Simulation summary

Crystal	Case	Functional	Remark	Franck–Condon relaxation energy in charge state -1 after a vertical transition from charge state -2 [eV]	Franck–Condon relaxation energy in charge state -2 after a vertical transition from charge state -1 [eV]
monoclinic hafnia	Li-on-Hf substitution (Li_{Hf}), net spin 0 μB at charge -1 and 1 μB at charge -2, in a metastable form at charge -2	HISS	one charge is never the lowest (negative U); from an extrapolated curve; such values missed their lab check	3.76	4.67